DFT results

Ba2LaRuO6 in R-3, In substituting for Ru, 1 in 4 | HSE (remark: not the ground state; doubtful: the moment doesn't fit the electron count, so bands are partly filled on this k-mesh) | calculated largest spacing between adjacent energy levels near the Fermi level 1.923 eV | calculated electronic gap between occupied and empty levels 0.000 eV | net spin magnetization integrated over the cell 8.25 μB | highest spin magnetic moment among all atomic sites 2.034 μB
GaAl3As4 in I-42m, Sn substituting for Al (site 1 of 2), 1 in 15 | r²SCAN | calculated largest spacing between adjacent energy levels near the Fermi level 1.788 eV | calculated electronic gap between occupied and empty levels 0.000 eV [observed: undoped Ga0.25Al0.75As (alloy, F-43m): band gap 2.0 eV (300 K, indirect, Schottky barrier photoresponse)]
rhombohedral CdZn3Se2Te2 in R3m, No. 160 | WC | calculated largest spacing between adjacent energy levels near the Fermi level 0.580 eV | calculated electronic gap between occupied and empty levels 0.580 eV
rhombohedral Mg2GeO4 in R-3, No. 148, neutral Mg vacancy (site 2 of 2), 42-atom supercell | GGA-PBEsol | calculated largest spacing between adjacent energy levels near the Fermi level 3.124 eV | calculated electronic gap between occupied and empty levels 3.124 eV [observed: Mg2GeO4 (spinel, Fd-3m): optical gap 5.1 eV (film, spectroscopic ellipsometry)]
triclinic Cu2InAlS3Se in P1, No. 1, Mn incorporated on the Cu sublattice (site 1 of 2), sublattice concentration 1/8 | DFT-LDA (remark: doubtful: the moment doesn't fit the electron count, so bands are partly filled on this k-mesh) | calculated largest spacing between adjacent energy levels near the Fermi level 0.403 eV | calculated electronic gap between occupied and empty levels 0.000 eV
CuPt-ordered InP0.5As0.5 | HSE | calculated largest spacing between adjacent energy levels near the Fermi level 0.785 eV | calculated electronic gap between occupied and empty levels 0.785 eV
cubic CaAgRhH6 in F-43m, No. 216 | HSE | calculated largest spacing between adjacent energy levels near the Fermi level 3.393 eV | calculated electronic gap between occupied and empty levels 3.393 eV
orthorhombic WMo3S6Se2 in Imm2, No. 44 | HISS | calculated largest spacing between adjacent energy levels near the Fermi level 1.157 eV | calculated electronic gap between occupied and empty levels 1.157 eV
tetragonal Sr5Cu2O8 in I4/mmm, No. 139, neutral interstitial B atom, 45-atom supercell | PBE0 (remark: doubtful) | calculated largest spacing between adjacent energy levels near the Fermi level 1.008 eV | net spin magnetization integrated over the cell 1 μB
monoclinic MgBe2Te3 in Cc, No. 9, Au incorporated on the Be sublattice (site 1 of 2), sublattice concentration 1/12 | DD-RSH-CAM | calculated largest spacing between adjacent energy levels near the Fermi level 2.056 eV | net spin magnetization integrated over the cell 1 μB | highest spin magnetic moment among all atomic sites 0.173 μB
rhombohedral AuCoO2 in R-3m, No. 166, neutral O vacancy, 28-atom supercell | HSE | calculated largest spacing between adjacent energy levels near the Fermi level 1.617 eV | calculated electronic gap between occupied and empty levels 1.617 eV
monoclinic BaNpP2O8 in C2/c, No. 15 | HISS | calculated largest spacing between adjacent energy levels near the Fermi level 5.351 eV | calculated electronic gap between occupied and empty levels 5.351 eV | highest spin magnetic moment among all atomic sites 2.666 μB
CdZn5O6 in C2/m, neutral O interstitial, 24-atom cell | DSH | calculated largest spacing between adjacent energy levels near the Fermi level 2.759 eV | calculated electronic gap between occupied and empty levels 2.759 eV
NiTeO4 in Imma, neutral O vacancy (next to 1 Ni and 2 Te), 24-atom cell | HSE (remark: not the ground state) | calculated largest spacing between adjacent energy levels near the Fermi level 2.691 eV | calculated electronic gap between occupied and empty levels 2.691 eV | net spin magnetization integrated over the cell 8 μB | highest spin magnetic moment among all atomic sites 1.724 μB
Sr3SeF3 in R-3, neutral F vacancy, 28-atom cell | DD-RSH-CAM | calculated largest spacing between adjacent energy levels near the Fermi level 1.961 eV | calculated electronic gap between occupied and empty levels 1.565 eV | net spin magnetization integrated over the cell 1 μB | highest spin magnetic moment among all atomic sites 0.021 μB
AgC4N3 in Ima2, Rh substituting for Ag, 16.7% Rh | HSE | calculated largest spacing between adjacent energy levels near the Fermi level 2.660 eV | calculated electronic gap between occupied and empty levels 2.660 eV | net spin magnetization integrated over the cell 2 μB | highest spin magnetic moment among all atomic sites 1.611 μB
orthorhombic KSrBrI2 in Cmcm, No. 63 | GGA-PBEsol | calculated largest spacing between adjacent energy levels near the Fermi level 3.683 eV | calculated electronic gap between occupied and empty levels 3.683 eV
monoclinic Mg3Cd3S4Te2 in Pm, No. 6 | vdW-DF-cx | calculated largest spacing between adjacent energy levels near the Fermi level 0.960 eV | calculated electronic gap between occupied and empty levels 0.960 eV
tetragonal RbSrSb in P4/nmm, No. 129, Bi incorporated on the Sb sublattice, sublattice concentration 1/8 | r²SCAN | calculated largest spacing between adjacent energy levels near the Fermi level 1.562 eV | calculated electronic gap between occupied and empty levels 1.562 eV
trigonal KLiPdCl6 in P312, No. 149 | vdW-DF3-opt2 | calculated largest spacing between adjacent energy levels near the Fermi level 1.578 eV | calculated electronic gap between occupied and empty levels 1.578 eV
orthorhombic Cs2UO4 in Cmmm, No. 65, neutral U vacancy, 28-atom supercell | HSE (remark: doubtful) | calculated largest spacing between adjacent energy levels near the Fermi level 2.069 eV
pyrite-type PbO2 in Pa-3, No. 205, Ge incorporated on the Pb sublattice, 25% Ge-doped | HSE | calculated largest spacing between adjacent energy levels near the Fermi level 1.571 eV | calculated electronic gap between occupied and empty levels 0.268 eV [observed: undoped PbO2 (β, P42/mnm): optical gap 1.7 eV]
RbSb in P21/c | RS-DDH | calculated largest spacing between adjacent energy levels near the Fermi level 1.405 eV | calculated electronic gap between occupied and empty levels 1.405 eV [observed: RbSb (phase not stated): band gap 0.88 eV]
monoclinic ordered GaP0.625Sb0.375 in Pm, No. 6, neutral Ga antisite on the P site (site 4 of 5), 32-atom supercell | HSE | calculated largest spacing between adjacent energy levels near the Fermi level 0.315 eV | calculated electronic gap between occupied and empty levels 0.000 eV
tetragonal Mg2SiTe4 in I-42m, No. 121, neutral Si vacancy, 56-atom supercell | DFT-LDA | calculated largest spacing between adjacent energy levels near the Fermi level 0.755 eV | calculated electronic gap between occupied and empty levels 0.755 eV
Mg3Cd4S6Se in Cm | r²SCANh | calculated largest spacing between adjacent energy levels near the Fermi level 2.656 eV | calculated electronic gap between occupied and empty levels 2.656 eV
monoclinic TiMnO4 in P2_1/c, No. 14 | HSE | calculated largest spacing between adjacent energy levels near the Fermi level 2.142 eV | calculated electronic gap between occupied and empty levels 2.142 eV | highest spin magnetic moment among all atomic sites 2.702 μB
trigonal Ac2NOCl in P3m1, No. 156, neutral N self-interstitial, 30-atom supercell | HISS (remark: doubtful) | calculated largest spacing between adjacent energy levels near the Fermi level 1.942 eV
tetragonal In4P2AsSb in I-4, No. 82, Ge incorporated on the As sublattice, sublattice concentration 1/5 | r²SCAN | calculated largest spacing between adjacent energy levels near the Fermi level 0.363 eV | calculated electronic gap between occupied and empty levels 0.000 eV
orthorhombic B4P2AsSb in Pmm2, No. 25 | CAM-B3LYP | calculated largest spacing between adjacent energy levels near the Fermi level 4.133 eV | calculated electronic gap between occupied and empty levels 4.133 eV
Cd4SSe3 in Pm | HSE12 | calculated largest spacing between adjacent energy levels near the Fermi level 1.913 eV | calculated electronic gap between occupied and empty levels 1.913 eV
CdI2-type NiO2, Be incorporated on the Ni sublattice, sublattice concentration 1/9 | rVV10 | calculated largest spacing between adjacent energy levels near the Fermi level 0.381 eV | calculated electronic gap between occupied and empty levels 0.000 eV